formula & symmetry & system & theory & result \\
\hline
CsHoZnTe3 & Cmcm & point defect Zr_Ho & r2SCAN+rVV10 with HSE06 band edges & photoluminescence linewidth at 300 K for recombination of a valence-band hole with the defect in charge state 0 0.26 eV \\
CaY2O4 & Cmcm & Mg on Y's site & r2SCAN with HSE06 band edges & full width at half maximum of the emission band at 300 K for electron capture at charge 0 0.67 eV \\